First-principles data

r2SCAN gives ZnPtRh2O6 (Cmmm) a Zn-3d N(EF) per eV per Zn atom of 0.028, a Pt-5d N(EF) per eV per Pt atom of 0.68, a Rh-4d N(EF) per eV per Rh atom of 1.11 and an O-2p N(EF) per eV per O atom of 0.27.
r2SCAN gives CaAu2F8 (I422) a number of electrons in occupied 5d states per Au atom of 8.6, an occupied Au 5d band center relative to the valence band maximum of -2.76 eV, a number of electrons in occupied 2p states per F atom of 5.6 and an occupied F 2p band center relative to the valence band maximum of -2.95 eV.